Calculated properties

With transition-state theory on HSE06-D3(BJ)//r2SCAN+rVV10, we obtain for the reaction SiH3Cl(g) → SiH3* + Cl* (dissociative adsorption) at neighbouring atoms of two dimers in one row (bare Si and bare Si) on otherwise H-covered Si(001)-2×1 (2.36 nm² cell) (remark: r2SCAN+rVV10 missed its lab check on barriers) a common logarithm of the barrier-crossing frequency per free site, in s⁻¹, from the gas at 1 Torr and 400 °C of 3.7, a common logarithm of the barrier-crossing frequency per free site, in s⁻¹, from the gas at 1 Torr and 600 °C of 3.4, a common logarithm of the barrier-crossing frequency per free site, in s⁻¹, from the gas at 1 Torr and 800 °C of 3.2, a common logarithm of the barrier-crossing frequency per free site, in s⁻¹, from the gas at 1 Torr and 1000 °C of 3.1, a log10 of the rate constant in s⁻¹ from the adsorbed state at 400 °C of 10.6 and a log10 of the rate constant in s⁻¹ from the adsorbed state at 600 °C of 10.8.
With r2SCAN+rVV10, we obtain for wurtzite Zn0.67Mg0.33O doped with 16.7% Be on the cation sites (σ = 0, single SQS configuration, Zn24Mg16Be8O48) (remark: not checked against measurements) a thickness coupling coefficient kt² of 11.6 %.
Calculations on the reaction N-H* + RuCpEt(CO)2 → N-RuEt(CO)2* + CpH (RuCpEt(CO)2 = dicarbonyl(cyclopentadienyl)(ethyl)ruthenium) at a full inhibitor layer of acetylacetone (enol) (bound by Hacac + NH2* → C5H7O2* + NH3; 3.4 per nm²), less one molecule per cell, on non-crystalline Si3N4 with 4.3 surface NH2 and 4.3 surface NH per square nanometer (1.16 nm² surface unit cell, gas-phase pressure of 10 Pa) with transition-state theory on r2SCAN+rVV10 (remark: not checked against measurements; an unconfirmed saddle; its edge-sharing tetrahedra may be unusually reactive; one patch of a glass that a learned potential made; the separated products may be too high; the slab has a lower form; with estimated vibrations) yield a base-10 logarithm of the per-site net rate in s⁻¹ at 150 °C, assuming no competing reactions of -21.2, a base-10 logarithm of the per-site net rate in s⁻¹ at 250 °C, assuming no competing reactions of -17.5 and a base-10 logarithm of the per-site net rate in s⁻¹ at 350 °C, assuming no competing reactions of -14.9.
Calculations on a freestanding (111)-oriented film of cubic HfO2 (P-43m, 5 cation layers thick) (at -6% biaxial strain, bare, held to its symmetry) with LDA on r2SCAN+rVV10 geometries (remark: not checked against measurements) yield a bulk energy change from the unstrained monoclinic (P21/c) phase to the parent crystal at the slab's strain of 272.9 meV per cation.
Calculations on 2H-MoS2 (P63/mmc) with a substitutional Nb_Mo density of 7.7×10²⁰ cm⁻³ (4.17% of the Mo sublattice) (layered bulk, neutral dopants in a periodic supercell, undoped r2SCAN+rVV10 lattice parameters, without SOC) with LAK on r2SCAN+rVV10 geometries (remark: not checked against measurements) yield a hole Fermi energy measured down from the top of the valence band of 0.360 eV and a depth of EF below the CB edge of 1.394 eV.
With r2SCAN meta-GGA, we obtain for a freestanding [111]-oriented nanowire, 1.55 nm in diameter, of cubic rhodium aluminide in Pm-3m (74 atoms per unit cell, composition Al37Rh37, T = 300 K, transport along the wire axis, projected onto atomic spheres) (remark: a slightly lower magnetic state may exist; the k-mesh may miscount a channel) a fraction of the ballistic conductance carried by undercoordinated atoms of 72.0 %.
With a collision-limit estimate on r2SCAN-D4//PBE0-D3(BJ), we obtain for the gas-phase reaction GeF2Cl2 → GeFCl2 + F (remark: not checked against measurements) a log10 of an upper bound on the high-pressure rate constant in s⁻¹ at 200 °C of -36.7, a log10 of an upper bound on the high-pressure rate constant in s⁻¹ at 300 °C of -27.2 and a log10 of an upper bound on the high-pressure rate constant in s⁻¹ at 400 °C of -20.6.
Calculations on a freestanding [111]-oriented nanowire, 0.99 nm in diameter, of cubic gold in Fm-3m (31 atoms in one repeat length) with PBEsol on rescaled r2SCAN geometries (remark: this method missed its lab check on elements' work functions) yield a WF of 4.93 eV.
Calculations on a Ge atom (bonded to 2 Si at 2.42 to 2.53 Å and 1 Ge at 2.47 Å; 2.0 Å from the defect's centre; 6.3 Å into the Si0.75Ge0.25 from the interface) at a Si vacancy (charge 0; 4.5 Å into the Si0.75Ge0.25 from the interface) in a stack of SiO2 on Si0.75Ge0.25(110) strained to Si with PBEsol ΔSCF on HSE06 geometries (remark: atoms' shifts narrowly missed their lab check; one small model of the interface) yield a ΔBE(Ge 2p) vs. the interior average of defect-free Si0.75Ge0.25 of -0.04 eV, a Ge 2p core-level shift in the initial-state approximation, relative to the average for atoms inside the Si0.75Ge0.25 in the absence of the defect of 0.15 eV and a Ge 2p CLS, final-state term (zero at the mean line inside defect-free Si0.75Ge0.25) of -0.19 eV.
With B2GP-PLYP-D3(BJ)//ωB97X-D3(BJ), we obtain for the gas-phase ion-pair formation e⁻ + ScHEt2 → ScEt2⁺ (rearranged) + H⁻ + e⁻ (remark: not checked against measurements) a thermochemical reaction threshold ΔE(0 K) of 7.96 eV.
Calculations on the breakdown of the acetylacetonate complex Al(CH3CH(CH2)CH3)2(acac) into Al(CH3CH(CH2)CH3)(acac) and CH3CH(CH2)CH3 (all adsorbed) on the aluminum/iridium-terminated (110) face of IrAl (acac: acetylacetonate) with harmonic transition-state theory on RPBE//rev-vdW-DF2 (remark: DFT didn't follow the whole path) yield a 300 °C reverse rate constant per site at unit coverages, log10(k/s⁻¹) of -3.6 and a reactive sticking coefficient at 300 °C (log10) of -23.3.
With DD-PBE0 on HSE06 geometries, we obtain for interstitial iron in alpha-aluminum(III) oxide in R-3c (charge -1, spin 1/2, about C1 symmetry, nucleus: Al with 6 O at 1.84 to 1.98 Å and 1 Fe at 2.26 Å, 2.26 Å from the atom with the most spin) (remark: this charge is never the stable one; the isotropic part lacks core polarization) a ²⁷Al Fermi contact coupling A_iso of -19.4 MHz and a ²⁷Al dipolar hyperfine coupling b (A∥ = a_iso + 2b) of 2.01 MHz.
Calculations on the H-transfer step from adsorbed CH3NHCH2 to the Mo(110) surface, CH3NHCH2* → CH3NHCH* + H* with optB88-vdW//rev-vdW-DF2 (remark: not checked against measurements) yield a reaction energy with each species adsorbed separately of -0.33 eV.
Calculations on the gallium vacancy in wurtzite gallium mononitride (0 charge state, S = 3/2, near-C3v symmetry) with r2SCAN on HSE06 geometries yield a total net spin on gallium atoms of -0.06 electrons and a total net spin on nitrogen atoms of 3.06 electrons.
Calculations on a single substitutional Hf impurity in the surface plane of Nb(110) with BEEF-vdW on rescaled rev-vdW-DF2 geometries (remark: the same calculation in rev-vdW-DF2 missed its lab check on pure metals) yield a Hf_Nb defect formation energy with chemical potentials from solid Hf and solid Nb of -0.13 eV and a ΔE_seg (this site minus the equivalent site at 4.6 Å depth) of -0.36 eV.
With RPBE on r2SCAN+rVV10 geometries, we obtain for one Ni atom on free-standing monolayer 1T-TiS2 with one S vacancy in the upper face (remark: the same calculation in r2SCAN+rVV10 missed its lab check) an E_bind at the most favourable binding site, free-atom reference, positive when bound of 4.04 eV, a ΔETS for atom permeation, referenced to the gas-phase atom of -2.38 eV, a most favourable site energy, adatom on the perfect sheet taken as zero of -0.05 eV and an energy at the top of the pass-through path measured from the adatom state on the pristine monolayer of 1.62 eV.
With PBEsol on r2SCAN geometries, we obtain for shear displacement of 1/3[1-100] across the (0001) slip plane in hexagonal elemental ruthenium in P6_3/mmc (εzz = +3% (z ∥ plane normal), enthalpy at the corresponding fixed σzz) (remark: not checked against measurements) a γus (normal relaxation only) of 831 mJ/m² and a γ-surface energy at the full slip vector, atoms relaxed only perpendicular to the slip plane of 517 mJ/m².
With r2SCAN meta-GGA, we obtain for an In atom (bonded to 5 O at 2.08 to 2.16 Å) in amorphous indium gallium zinc oxide with an atomic ratio of In:Ga:Zn = 1:3:2 (defect-free, melt-quenched sample 4) (remark: such values missed their lab check, which had only other elements; a learned potential made the glass) a ¹¹⁵In quadrupolar coupling constant C_Q of 154 MHz and an asymmetry parameter η of the electric field gradient tensor of 0.65.
With DFT-LDA, we obtain for wurtzite ZnO (stress-free) (remark: not checked against measurements; the wurtzite cell's phonons weren't tested) an energy relative to the rock-salt phase of -218.6 meV per formula unit.
With DFT (PBEsol), we obtain for the band of the C-C stretch of CH3 bonded to C (mixed with the rock of CH3 bonded to C; skeletal bend at S bonded to C and three Co; one mode per cell) at the reacting site after the step EtSH → SEt* + H* (EtSH dissociates at a bond to H) on bare Co(0001) (0.8 nm² cell) (remark: such values missed their lab check in r2SCAN+rVV10; the product may have lower forms) an ω_harm of 1040 cm-1.
With r2SCAN + T-matrix and Boltzmann transport, we obtain for sodium at the silicon position in 4H-carborundum (4H, Si(k) site, neutral charge state, 3 unpaired electrons, defect concentration 1×10²⁰ cm⁻³, directionally averaged) (remark: this method missed its lab check; leaves out scattering by the defect's spin or reorientation; the change in the bonds probably reaches beyond the atoms calculated) a κph at T = 200 K of 292 W/(m·K), a κph at T = 400 K of 132 W/(m·K) and a κph at T = 600 K of 90.4 W/(m·K).
With r2SCAN meta-GGA, we obtain for a Zn atom (bonded to 4 O; 3.83 Å from the defect) at an O vacancy (charge +2; the missing O was bonded to 3 In; nearest metals In at 2.5 Å, In at 2.5 Å, In at 2.5 Å, In at 3.3 Å and Zn at 3.4 Å) in amorphous indium gallium zinc oxide with an atomic ratio of In:Ga:Zn = 2:1:2 (remark: such values missed their lab check; a learned potential made the glass; includes a lasting rearrangement of the glass) a nuclear quadrupole coupling constant C_Q of ⁶⁷Zn of -24.4 MHz and an asymmetry parameter η of the electric field gradient tensor of 0.58.
Calculations on the reaction Hf(NMe2)3* → Hf(NMe2)2* + NMe2* (further dissociation; following Hf(NMe2)4 → Hf(NMe2)3* + NMe2*; the grafted Hf is bonded to one N of the surface) on bare TiN film surface, (100) orientation (surface cell area 1.16 nm²) with r2SCAN+rVV10 (remark: not checked against measurements; its electronic state is in doubt) yield an activation barrier of 1.77 eV.
With r2SCAN meta-GGA, we obtain for heavily doped SiGe (F-43m) with 1.56% substitution of Ge by N ([N] = 3.7×10²⁰ cm⁻³) (ordered alloy at its undoped r2SCAN lattice constants, regularly spaced neutral dopants with local 3m symmetry, without spin-orbit effects) (remark: not checked against measurements) a doped-to-undoped conduction band velocity ratio at the filling level for one electron per dopant, corrected for supercell band folding of 0.76, a Bloch spectral weight of the unfolded CB where EF would lie if each dopant donated one electron of 62 %, a N-derived fraction of the conduction band (CB) at the nominal Fermi level for one electron per impurity of 1.3 % and a CB weight on replaced host atom (undoped, at EF for n = N_dopant) of 0.8 %.